Computed values

pseudomorphic Cu on bare cubic TaN(100), 2 monolayers by r²SCAN+rVV10 (remark: includes a change of the substrate itself; a soft, vacancy-free slab, unlike the real crystal) → Bader charge per atom of the first layer -0.12 e